DFT results

We ran TASK on a Ga DB (3 N back-bonds) with Mg on the Ga site, SiO$_2$ on polar Al$_{0.25}$Ga$_{0.75}$N, near-interface (in Al$_{0.25}$Ga$_{0.75}$N, 0.6 Å from the metal-polar Al$_{0.25}$Ga$_{0.75}$N(0001)/SiO$_2$ interface (no. 1)) (remark: one site in one model; one charge is only metastable; includes a wider rearrangement of the stack; the same calculation in HSE06 missed its lab check) and found that its E$_t$ − E$_v$ (+1/0), Al$_{0.25}$Ga$_{0.75}$N is -0.51 eV.